DFT results

Q: What does transition-state theory on ωB97M-V//r2SCAN+rVV10 with a CCSD(T) cluster correction give for the etch step (*Si)2(*SiH)SiF + HF(g) → (*Si)(*SiH)SiF2 + *SiH (HF breaking the Si-Si back bond) on Si(100)-(2×1):H with one H on each dimer atom (in-plane supercell area: 1.18 nm2) (remark: r2SCAN+rVV10 missed its lab check on barriers)?
A: The log10 of the rate per vacant site in s⁻¹ for barrier crossing from the gas phase, 1 Torr and 25 °C is -22.1, the log10 of the rate per vacant site in s⁻¹ for barrier crossing from the gas phase, 1 Torr and 250 °C is -11.3, the log10 of the rate per vacant site in s⁻¹ for barrier crossing from the gas phase, 1 Torr and 600 °C is -5.4, the base-10 logarithm of the forward rate constant in s⁻¹ at 25 °C, with the adsorbed state as the initial state is -17.7, the base-10 logarithm of the forward rate constant in s⁻¹ at 250 °C, with the adsorbed state as the initial state is -4.8 and the base-10 logarithm of the forward rate constant in s⁻¹ at 600 °C, with the adsorbed state as the initial state is 2.1.